Computed values

| Crystal | System | Method | Remark | ¹⁴N isotropic hyperfine coupling constant [MHz] | ¹⁴N anisotropic hyperfine constant b (A∥ = a + 2b) [MHz] |
|---|---|---|---|---|---|
| aluminum nitride | Hf substitutional on Al adjacent to a Sc substitutional on Al, charge 0, spin 1/2, about C1 symmetry, nucleus: N with 2 Al at 1.83 to 1.85 Å, 1 Hf at 2.02 Å and 1 Sc at 2.07 Å, 2.07 Å from the atom with the most spin | r²SCAN on HSE06 geometries | in a test radical the isotropic part was over 25% off the all-electron value | 2.19 | 1.81 |